PBE+D4 run on rhombohedral SbGaSe2Te (space group R3m, No. 160), isolated sheet, 1L nanosheet finished: cleaving energy = 0.47 J/m²
r2SCAN run on Na2ZnTaO4 (space group P-6m2) finished: unit-cell parameter a = 3.517 Å, length of lattice vector c = 10.25 Å
PET-OMAD-S (machine-learned potential) run on trigonal TaVN2 (space group P31m, No. 157) finished: single-crystal elastic constant C44 = 176.0 GPa, highest Γ-point phonon frequency of the simulation cell = 713.5 cm⁻¹
PBEsol run on delafossite LaCuO2 (11-20), 3.8 Å slab finished: conduction band minimum below the vacuum level = 1.75 eV